Simulation summary

## Al2O3 on Ga-terminated GaAs(001), added Mg atom (bonded to 3 O at 1.95 to 2.08 Å and 1 As at 2.50 Å; at the interface) at a Ga dangling bond (backed by two As and one O) with Mg in place of the Ga (charge 0; at the interface) in a stack
DFT-HSE06 results
remark: one small model of the interface; includes a wider rearrangement of the stack; atoms move off their sites; the defect has rebonded away from its first site
intrinsic-atomic-orbital (IAO) charge of Mg (ground state): 1.61 e